{"formula": "triclinic La₄Y₃AlO₁₂", "sg": "P-1, triclinic", "case": "+1.2% biaxial strain in the (100) plane", "xc": "r2SCAN meta-GGA", "longest Al–neighbour distance in the first coordination sphere [Å]": 2.053, "strain perpendicular to the (100) plane [%]": -1.096}
{"formula": "C6H6AlIO2", "sg": "P-1", "case": "at 1 GPa", "xc": "HSE06+D3", "longest Al–neighbour distance in the first coordination sphere [Å]": 1.713, "dilatation ΔV/V [%]": -7.442}